First-principles data

| Compound | Space group | Functional | Result |
|---|---|---|---|
| CaReF6 | R-3 | HSEsol | total magnetic moment per atom 0.38 μB/atom |
| trigonal KIrSe2 | P-3m1 | MACE-MPA-0 (machine-learned potential) | arithmetic mean of the Voigt and Reuss shear moduli 27.26 GPa; Young's modulus (Voigt–Reuss–Hill average) 69.93 GPa; elastic stiffness constant C11 118.1 GPa; elastic stiffness constant C12 42.30 GPa; elastic stiffness constant C13 26.22 GPa; elastic stiffness constant C33 74.56 GPa |